First-principles data

ωB97X-D3(BJ) gives gaseous Fe(dmbd)(CO)3 (name: tricarbonyl(2,3-dimethylbutadiene)iron) a shortest Fe-C distance (center to ligand) of 1.782 Å, a longest Fe-C distance (center to ligand) of 2.061 Å, a smallest C-Fe-C angle of 93 degrees, a largest C-Fe-C angle of 102 degrees, a smallest C-Fe-dmbd angle of 115 degrees and a largest C-Fe-dmbd angle of 120 degrees.